α-cristobalite SiO2(101) with 4.9 single silanols per nm², band of the O-H stretch of weakly hydrogen-bonded OH bonded to Si (the lower in wavenumber of 2 such; one mode per cell) at the reacting site after the step O-SiMe3* + MoO2Cl2 → O-MoO2Cl* + SiMe3Cl (earlier: SiMe3(NMe2) binds at O-H and loses NMe2 as HNMe2), 1.6 nm² cell by PBEsol (remark: not checked against measurements; the product may have lower forms) => IIR per cell (E ⊥ surface) 2.5 km/mol